First-principles data

ωB97M-V/SMD//B3LYP-D4 gives the aqueous cleavage of the Si-N bond of Si(NH2)3-NH2 (a cluster model of silicon nitride) by water (helped by NH4⁺) (associative pathway, 3 additional explicit waters, etchant concentration 1 mol/L) (remark: this method missed its lab check) an electronic energy change on forming the reactant complex from the isolated reactants of -52.8 kJ/mol, a relative electronic energy of TS1 (Si–O formation and H transfer, separated reactants set to zero) of -25.4 kJ/mol, an electronic energy of INT (adduct) relative to infinitely separated reactants of -87.1 kJ/mol, a relative electronic energy of TS2 (Si-N scission, separated reactants as zero) of -65.8 kJ/mol and a ΔEel(separated reactants → product complex) of -154.2 kJ/mol.